Simulation summary

compound, space group, system, theory, remark, result
trigonal MoVS₂Se₂, P3m1, "neutral S-on-Se antisite defect (S_Se) (next to 3 Mo), 24-atom simulation cell", DFT-PBE, -, mean density of states in a window of roughly ±0.4 eV centred on EF 0.277 states/eV per atom; DOS spin polarization near EF -22.91 %; net spin magnetic moment per cell 3.339 Bohr magnetons; maximum local spin moment 0.776 Bohr magnetons
orthorhombic BiF₃(100) surface, Pnma, 9.8 Å thick film, DFT-HSE06, -, electron affinity 2.96 eV
monoclinic Nb₃Mo₄(001) surface, C2/m, 14.2 Å thick film, MACE-MPA-0 (machine-learned potential), -, surface energy 2.82 J/m^2
orthorhombic Zr₈C₃N₅, Cmm2, -, DFT-PBE, -, mean density of states in a window of roughly ±0.4 eV centred on EF 0.265 states/eV per atom
monoclinic ZrSn₂PtSe₈, P2/m, "2D form, 2 ML", PBE+D3(BJ), -, calculated electronic band gap 0.37 eV
tetragonal LiAg₃(100) surface, I4/mmm, 6.0 Å thick film, PET-OMAD-S (machine-learned potential), -, surface energy 0.99 J/m^2
rhombohedral In₂Ga₂AlAs₅(112̄0) surface, R3m, 6.2 Å thick film, AM05, doubtful: it includes the strain energy of another functional's geometry, surface energy 0.60 J/m^2
body-centered cubic V, -, -, DFT-r2SCAN, -, mean density of states in a window of roughly ±0.4 eV centred on EF 1.575 states/eV per atom